DFT results

compound & space group & case & method & remark & result \\
\hline
clean MgO(100) & - & B atom (in B2H6; bonded to 3 H, and to O and 2 Mg of the surface) of reacted B2H6 (rearranged), surface coverage 0.71 nm⁻² & PBEsol ΔSCF on r²SCAN+rVV10 geometries & not checked against measurements; other products may be lower & BE(B 1s) − BE(B 1s, B bonded to 4 H and B in B2H6 gas) -1.90 eV \\
zinc-blende gallium(III) arsenide & F-43m, no. 216 & boron substituting for gallium paired with copper substituting for gallium, charge -2, atom: B with 4 As at 2.14 to 2.18 Å, part of the defect & PBEsol ΔSCF on r²SCAN geometries & such values missed their lab check, which had only other elements; one k-point can split like atoms by about 0.3 eV & B 1s BE shift referenced to the boron-on-gallium defect with charge 0 -0.56 eV \\
4H-silicon carbide & P63mc, no. 186 & boron substituting for carbon paired with beryllium substituting for silicon, 4H polytype, charge -1, on the C site with 4 Si at 1.89 Å and the Si site with 4 C at 1.89 to 1.90 Å, atom: B with 3 Si at 1.92 Å and 1 Be at 2.49 Å, part of the defect & r²SCAN ΔSCF & such values missed their lab check, which had only other elements & B 1s BE shift referenced to the boron-on-silicon defect with charge -1 -2.04 eV; initial-state contribution to the B 1s core-level shift relative to substitutional B on the Si site in charge state -1 -1.49 eV; final-state screening term in ΔEB(B 1s) relative to B_Si(q = -1) -0.55 eV \\
bare Pnma-NiSi(010) (shortest cell edge along b) & - & B atom (bonded to 3 C, and to Si and Ni of the surface) of intact adsorbed BMe3, surface coverage 0.89 nm⁻² & r²SCAN ΔSCF on r²SCAN+rVV10 geometries & not checked against measurements; the thin slab distorts; the surface is metastable, as it has a lower form & core-level B 1s binding-energy shift (relative to B bonded to 3 C in gaseous BMe3, after adding the adsorbate-free surface's work function) -1.98 eV; initial-state part of the B 1s shift (relative to B bonded to 3 C in gaseous BMe3, after adding the adsorbate-free surface's work function) 1.77 eV; final-state (screening) part of the B 1s shift (relative to B bonded to 3 C in gaseous BMe3, after adding the adsorbate-free surface's work function) -3.75 eV \\